Compound  Space group  Method  Result
lanthanum germanide La4Ge3  I-43d  r2SCAN  mean phonon frequency ⟨ω⟩ for La atoms 92 cm^-1; mean phonon frequency ⟨ω⟩ for Ge atoms 125 cm^-1
TlHPO3  P21/c  r2SCAN  mean phonon frequency ⟨ω⟩ for Tl atoms 43 cm^-1; mean phonon frequency ⟨ω⟩ for H atoms 1563 cm^-1; mean phonon frequency ⟨ω⟩ for P atoms 578 cm^-1; mean phonon frequency ⟨ω⟩ for O atoms 456 cm^-1
strontium aluminum oxide Sr3Al4O9  P-1  r2SCAN  mean phonon frequency ⟨ω⟩ for Sr atoms 138 cm^-1; mean phonon frequency ⟨ω⟩ for Al atoms 485 cm^-1; mean phonon frequency ⟨ω⟩ for O atoms 457 cm^-1
silver bismuth molybdenum oxide AgBiMo2O8  I-4  r2SCAN  mean phonon frequency ⟨ω⟩ for Ag atoms 86 cm^-1; mean phonon frequency ⟨ω⟩ for Bi atoms 77 cm^-1; mean phonon frequency ⟨ω⟩ for Mo atoms 277 cm^-1; mean phonon frequency ⟨ω⟩ for O atoms 412 cm^-1